First-principles data

We ran ωB97M-V/SMD//B3LYP-D4 with no outer waters on the aqueous conversion of [Cd(C2H6O7P2)(H2O)4] (octahedral, singlet, ligand bound by 2 phosphoryl O, protonated at alcohol O and phosphoryl O ×2) to [Cd(C2H6O7P2)(H2O)3] (trigonal bipyramidal, singlet, ligand bound by 2 phosphoryl O, protonated at alcohol O and phosphoryl O ×2) (balanced by liquid water; ligand, in any protonation state: 1-hydroxyethane-1,1-diphosphonate) (remark: not checked against measurements) and found that its ΔG°(25 °C) is 7.0 kJ mol⁻¹.

When the aqueous conversion of [Bi(NH2OH)(H2O)7]³⁺ (dodecahedral, singlet, ligand bound by 1 O on N, protonated at amine N) to [Bi(NH2OH)(H2O)6]³⁺ (pentagonal bipyramidal, singlet, ligand bound by 1 O on N, protonated at amine N) (balanced by liquid water; ligand, in any protonation state: hydroxylamine) is calculated with ωB97M-V/SMD//B3LYP-D4 with no outer waters (remark: not checked against measurements), the ΔG°(25 °C) is 6.8 kJ mol⁻¹.